DFT results

Ca2Rh2Mg in Immm
functional: DFT-HSE06
energy of formation: -0.49 eV per atom

Y2ScCu in P4mm
functional: DFT (LDA)
volume: 22.7 Å³ per atom

Zr3Sb in Pm-3m, on the lattice of Ti3Sb
functional: DFT-PBEsol
density of states within about 0.2 eV of the Fermi level: 1.225 states/eV per atom
mean Fermi velocity: 3.857 10⁵ m/s
Drude plasma energy (mean over directions): 6.086 eV
resistivity times mean free path, ρλ (mean over directions): 6.302 10⁻¹⁶ Ω m²

SrTa2S5O in Cm, under uniaxial strain of +2% in the [001] direction
functional: DFT-HSE06
theoretical smallest direct gap: 2.098 eV